First-principles data

| crystal | case | method | remark | (+3/+2) charge transition level above the VBM of amorphous In2O3 [eV] |
|---|---|---|---|---|
| V_O + S near the interface of a-HfO2 on a-In2O3 | 0.0 Å into the amorphous HfO2 from interface 1 | TASK | one site in one model; a metastable level in HSE06; the glass itself may hold the carrier; includes a wider rearrangement of the stack; its depth differs with its charge; the same calculation in HSE06 missed its lab check | 0.08 |